Simulation summary

LDA run on SnSi5 (P3m1), +2.4% biaxial strain in the (0001) plane finished: softest optical mode frequency at q = 0 (negative if unstable) = 69.88 1/cm
GGA-PBEsol run on Al2NP (P-4m2) finished: softest optical mode frequency at q = 0 (negative if unstable) = 210.2 1/cm
MACE-MPA-0 (machine-learned potential) run on K₂NbO₆Sb (#25) finished: softest optical mode frequency at q = 0 (negative if unstable) = -108.1 1/cm
SevenNet-0 (machine-learned potential) run on Pd2NiSn (Pmmn) finished: softest optical mode frequency at q = 0 (negative if unstable) = 65.82 1/cm
GGA-PBEsol run on beta-Ge₃N₄, +0.75% biaxial strain in the (0001) plane finished: softest optical mode frequency at q = 0 (negative if unstable) = 105.2 1/cm, average high-frequency dielectric constant = 5.239
GGA-PBEsol run on HfO₆Pb₂Zr (#123) finished: softest optical mode frequency at q = 0 (negative if unstable) = -123.9 1/cm
GGA-PBEsol run on S₄SnZr, atomically thin sheet, +2.4% uniaxial strain in its plane, at right angles to a shortest lattice vector finished: softest optical mode frequency at q = 0 (negative if unstable) = 26.71 1/cm
r²SCAN run on BaIn2 (P4/nmm), -3% uniaxial strain along [110] finished: softest optical mode frequency at q = 0 (negative if unstable) = 49.60 1/cm